Calculated properties

Cd4 S1 Se3 (Cm), +3% uniaxial deformation along [010] by HSE06 hybrid DFT => theoretical bandgap 1.67 eV
S3 Se1 Zr2, two-dimensional structure by GGA-PBEsol (remark: doubtful) => hole effective mass (harmonic mean over directions) 0.429 m₀